Computed values

Calculations on Al$_{2}$Ti$_{5}$CN$_{2}$ in R-3m, rhombohedral with HSE06 hybrid DFT yield an electronic DOS in a window of about ±0.4 eV centered on the Fermi energy of 0.342 states/eV per atom.

With v2-sregTM, we obtain for Mo$_{3}$WTa$_{4}$ in Pmmm, orthorhombic an electronic DOS in a window of about ±0.4 eV centered on the Fermi energy of 0.807 states/eV per atom.

Calculations on Cu$_{4}$LuY$_{3}$C$_{4}$ in I-42m, tetragonal with LDA+SOC yield an electronic DOS in a window of about ±0.4 eV centered on the Fermi energy of 0.377 states/eV per atom.

Calculations on a neutral Rh monovacancy (VRh) in Al$_{2}$RhRu$_{3}$Ti$_{2}$ in Pmm2, orthorhombic (32-atom cell) with BLYP yield an electronic DOS in a window of about ±0.4 eV centered on the Fermi energy of 0.367 states/eV per atom.

With DFT (PBEsol), we obtain for Fe$_{4}$La$_{3}$CaO$_{12}$ in Pm, monoclinic an electronic DOS in a window of about ±0.4 eV centered on the Fermi energy of 0.483 states/eV per atom, a spin polarisation near the Fermi level of -60.86 % and a highest spin moment of any atom of 2.547 μ_B.

Calculations on PdY$_{4}$S$_{2}$ in Cmcm, orthorhombic with r²SCAN+SOC yield an electronic DOS in a window of about ±0.4 eV centered on the Fermi energy of 0.583 states/eV per atom.

With r2SCAN meta-GGA, we obtain for a neutral Pd vacancy (site 3 of 3) in Pd3NiGe4 in Pm (32-atom cell) an electronic DOS in a window of about ±0.4 eV centered on the Fermi energy of 0.298 states/eV per atom.

Calculations on Sb substituting for Ta (site 1 of 3) in Ta2S3 in P6322 (1 in 24) with DFT (PBEsol) yield an electronic DOS in a window of about ±0.4 eV centered on the Fermi energy of 0.423 states/eV per atom.

Calculations on In on the Pd site (InPd) in Zn$_{5}$Au$_{2}$Pd in C2/m, monoclinic (1 in 4) with DFT (PBEsol) yield an electronic DOS in a window of about ±0.4 eV centered on the Fermi energy of 0.235 states/eV per atom.

With SCAN+rVV10, we obtain for Se on the P site (SeP) in Ba$_{2}$P in Cmce, orthorhombic (1 in 8) an electronic DOS in a window of about ±0.4 eV centered on the Fermi energy of 0.596 states/eV per atom.

Calculations on Ga on the Al site (GaAl) (next to 6 Al, 3 Co, 4 Ir and 1 Rh) in Al$_{4}$CoRhIr$_{2}$ in R-3m, rhombohedral (1 in 16) with r2SCAN meta-GGA yield an electronic DOS in a window of about ±0.4 eV centered on the Fermi energy of 0.358 states/eV per atom.

With BLYP, we obtain for Sc on the Sr site (ScSr) in IrLaCa$_{2}$Sr in P4/mmm, tetragonal (16.7% Sc) an electronic DOS in a window of about ±0.4 eV centered on the Fermi energy of 0.802 states/eV per atom.